According to r2SCAN, TiIrCoAl (space group F-43m) has a density of states within about 0.2 eV of the Fermi level of 0.270 states/eV per atom, a mean Fermi velocity of 4.580 10⁵ m/s, a spin polarisation near the Fermi level of 99.90 % and a largest spin moment on one atom of 1.286 μB.